With r²SCAN, we obtain for F-43m 3C-SiC with 0.926% Al occupancy of the C site (4.5×10²⁰ cm⁻³) (periodic neutral impurities, r2SCAN lattice of the undoped host, spin-orbit coupling neglected) (remark: not checked against measurements; one dopant per cell can't show mixed charge states) a number of free carriers per dopant in the host's bands of 0.00.
With r2SCAN+rVV10, we obtain for HF-adsorbed GaN(10-10) (surface density 2.0 HF nm⁻², no preadsorbed species) (0.99 nm² supercell) a highest occupied level of the slab's upper half (relative to vacuum) of -6.70 eV and a lowest unoccupied level of the slab's upper half (relative to vacuum) of -4.58 eV.
Calculations on an ordered monolayer of the phosphonic acid C11H25O3P (R-PO(OH)2 → RPO3H* + H*, R = undecyl, H* on a surface anion) on bare monoclinic ZrO2(-111) substrate (Γ = 2.25 molecules nm⁻², 1/cell) with rev-vdW-DF2 (remark: not checked against measurements; protons moved, so the layer isn't quite the equation's product) yield a reaction energy per molecule (from the uncoated surface and the gas, negative if favourable) of -4.09 eV and a reaction energy per area (from the uncoated surface and the gas, negative if favourable) of -9.2 eV/nm².
Calculations on the reaction Zn* + 2 Cl* + CH3OH(g) → Zn vacancy + ZnCl(OCH3)(g) + HCl(g) at a top Zn atom (originally bonded to 4 Cl) on δ-ZnCl2(100) (1.82 nm² cell) with HSE06-D3(BJ)//r2SCAN+rVV10 (remark: r2SCAN+rVV10 missed its lab check on which materials etch) yield an overall reaction energy per atom removed of 3.72 eV.
Calculations on the reaction cyclo[C(CH2CH3)CH2CH2CH2CH2]* → cyclo[C(CH2CH3)CH2CH2CH2CH]* + H* on Mo(110) with harmonic transition-state theory on RPBE//rev-vdW-DF2 yield a log10 of the forward rate constant in s⁻¹ (200 °C) of 11.3, a log10 of the forward rate constant in s⁻¹ (300 °C) of 11.6, a log10 of the forward rate constant in s⁻¹ (400 °C) of 11.8 and a log10 of the backward rate constant in s⁻¹ (300 °C, per site at unit coverages) of 5.0.
With optB88-vdW//rev-vdW-DF2, we obtain for the reaction SiH3N(CH3)2* → SiH2N(CH3)2* + H* on Ni/Si-terminated NiSi(111) precovered with 2.6 Si per nm² (1.16 nm² cell) (remark: the same calculation in rev-vdW-DF2 missed its lab check on clean surfaces' barriers; the saddle is mainly another motion than the bond's breaking) an activation barrier from the adsorbed reactant of 0.49 eV and an energy of the transition state relative to the gas-phase reactant of -0.45 eV.
With rev-vdW-DF2, we obtain for the band of the torsion of NH2 bonded to Mo (one mode per cell) at the reacting site after the step O-MoCl4* + NH3 → O-MoCl3(NH2)* + HCl (earlier: MoCl5 binds at O-H and loses Cl as HCl) on α-cristobalite SiO2(101) with a single-silanol density of 4.9 nm⁻² (1.6 nm² surface cell) (remark: not checked against measurements; the product may have lower forms) an infrared intensity (per cell, field normal to the surface) of 0.0 km/mol.
With transition-state theory on rev-vdW-DF2//r2SCAN+rVV10, we obtain for BCl3 adsorbed on bare Si(100), with buckled dimers (p(2×2)) (1.18 nm² cell) (remark: this method missed its lab check on desorption) a Arrhenius activation energy of molecular desorption (250 °C) of 0.90 eV, a log10 of the rate constant of molecular desorption in s⁻¹ (150 °C) of 5.7, a log10 of the rate constant of molecular desorption in s⁻¹ (250 °C) of 7.7, a log10 of the rate constant of molecular desorption in s⁻¹ (350 °C) of 9.1 and a log10 of the rate constant of molecular desorption in s⁻¹ (450 °C) of 10.1.